Within DFT-PBE, trigonal Rh$_2$Cu (P$\bar{3}$m1) is found to have a density of 11.03 g/cm³, an energy above competing phases of 46 meV/atom, a cohesive energy of 4.95 eV/atom and a states at Fermi level of 1.09 per eV per atom.

Within DFT-r2SCAN, tetragonal YV$_2$Al$_4$ (I4/mmm) is found to have a density of 4.24 g/cm³, a cohesive energy of 4.37 eV/atom and a states at Fermi level of 0.50 per eV per atom.

Within DFT-r2SCAN, GdAg2In (Fm-3m) is found to have a density of 9.47 g/cm³, an energy above competing phases of -20 meV/atom, a cohesive energy of 3.42 eV/atom and a states at Fermi level of 0.33 per eV per atom.

Within DFT-r2SCAN, orthorhombic Rb$_4$CrTe$_3$ (Cmcm) is found to have a density of 3.09 g/cm³, an energy above competing phases of 105 meV/atom and a cohesive energy of 2.58 eV/atom.

Within r2SCAN+U, monoclinic Ba$_2$V$_3$O$_9$·H$_2$O (Cm) is found to have a density of 4.19 g/cm³ and an energy above competing phases of 38 meV/atom.

Within DFT-r2SCAN, hexagonal NaZn$_4$Sb$_3$ (P$\bar{6}$m2) is found to have a density of 5.37 g/cm³, an energy above competing phases of 18 meV/atom, a cohesive energy of 2.00 eV/atom and a states at Fermi level of 0.04 per eV per atom.

Within DFT-r2SCAN, tetragonal NaAg$_2$PO$_4$ (I$\bar{4}$2m) is found to have a density of 4.97 g/cm³, an energy above competing phases of 33 meV/atom and a cohesive energy of 4.28 eV/atom.

Hf6O9N2 (P1) was studied in DFT-PBE, where its density equals 9.69 g/cm³, its energy above competing phases equals 56 meV/atom and its cohesive energy equals 7.57 eV/atom.

Within DFT-r2SCAN, orthorhombic SiO$_2$N (Cmc2$_1$) is found to have a density of 2.41 g/cm³, an energy above competing phases of 39 meV/atom and a cohesive energy of 6.02 eV/atom.

Within DFT-r2SCAN, hexagonal SrLa$_2$O$_3$(O$_2$) (P6$_3$/mmc) is found to have a density of 5.67 g/cm³, an energy above competing phases of 111 meV/atom and a cohesive energy of 5.97 eV/atom.

monoclinic Li$_4$Ni$_3$Fe$_4$O$_{11}$ (C2/m) was studied in r2SCAN+U, where its density equals 5.09 g/cm³ and its energy above competing phases equals 16 meV/atom.

Sr3Fe2O4Cl2 (I4/mmm) was studied in r2SCAN+U, where its density equals 4.62 g/cm³ and its energy above competing phases equals 41 meV/atom.

Within DFT-r2SCAN, rhombohedral Ag$_3$SbS$_4$ (R3c) is found to have a density of 5.42 g/cm³ and a cohesive energy of 2.93 eV/atom.

Within r2SCAN+U, trigonal K$_2$Co$_2$F$_9$ (P3m1) is found to have a density of 3.27 g/cm³ and an energy above competing phases of 95 meV/atom.

Within DFT-r2SCAN, orthorhombic sodium beryllate (Ibam) is found to have a density of 2.86 g/cm³, an energy above competing phases of -37 meV/atom and a cohesive energy of 4.40 eV/atom.

Within r2SCAN+rVV10, YHBr (R-3m) is found to have a density of 4.65 g/cm³, a cohesive energy of 4.18 eV/atom and a states at Fermi level of 0.147 per eV per atom.